Simulation summary

Crystal  Symmetry  Theory  Calculated band gap [eV]
MgGa2Br8  P-3  HSE06  3.71